Simulation summary

According to r²SCAN, Ge3N4 in I-43d (at 15 GPa) has an effective mass of electrons of 0.25 mₑ. According to PET-MAD-S 1.6 (machine-learned potential), ordered Sc0.5In0.25Al0.25N in I-4m2 (-0.8% biaxial strain in the (100) plane) has an energy relative to the unstrained structure of 1.954 meV/atom and an average in-plane stress (tensile positive) of -3.613 GPa. At the GFN1-xTB (tight binding) level, rutile (TiO2) (+1.5% biaxial strain in the (110) plane) shows an energy relative to the unstrained structure of 4.555 meV/atom and an average in-plane stress (tensile positive) of 5.080 GPa. According to PBEsol, KCoNiIn9 in P-6m2 (-1.2% biaxial strain in the (10-10) plane) (remark: doubtful: the k-mesh, or the interpolation on it, may be too coarse) has a DOS within ~0.4 eV of EF of 0.321 states/eV per atom. According to PET-OMat-S (machine-learned potential), cubic ReO3 (+0.5% biaxial strain in the (110) plane) has a wavenumber of the lowest-lying optical phonon at the Brillouin zone centre (negative if imaginary) of 337.3 cm-1. At the rigid-ion Morse (force field) level, MgZr2O5 in Cmcm (-0.75% biaxial strain in the (001) plane) shows an energy relative to the unstrained structure of 2.023 meV/atom and an average in-plane stress (tensile positive) of -3.171 GPa. At the SevenNet-l3i5 (machine-learned potential) level, KScSn2O6 in P4/mmm (remark: without LO-TO splitting) shows a maximum zone-center phonon frequency (no LO-TO splitting) of 822 cm-1. At the MACE-MPA-0 (machine-learned potential) level, CdZn2O3 in Cmc21 (+1% biaxial strain in the (001) plane) shows an average volume per atom of 14 Å3/atom. At the PBE level, Cu4HfSnO8 in P2/m shows an average volume per atom of 12 Å3/atom. According to PW91, TiSiC2 in R3m (+2% uniaxial strain along [0001]) has a theoretical lowest direct band-gap energy E_dir of 1.317 eV. At the PBE level, Mo in Im-3m shows an elastic constant C44 of 99.91 GPa. In the lab, it shows a C44 of 110 GPa (single crystal, 293 K, ultrasonic). At the LDA level, YAg3C in Pm-3m shows a crystallographic density Dx of 8.609 g/cc, an average nearest-neighbor distance of 2.351 angstrom, an a of 4.342 angstrom and an average distance from the Y site to its 12 nearest neighbors of 3.071 angstrom. According to PBE+D4, CaIn2AsP in P63mc has an average volume per atom of 26 Å3/atom. At the PBEsol level, Sn2Si3CGe4 in R3m (at 2 GPa) shows a DOS within ~0.2 eV of EF of 0.148 states/eV per atom. At the PBE level, Cd6SeSTe4 in P3 (+1.2% uniaxial strain along [1-100]) shows an effective mass of electrons of 0.06 mₑ. At the LDA level, SnWO5 in I4mm shows a theoretical E_gap of 1.9 eV.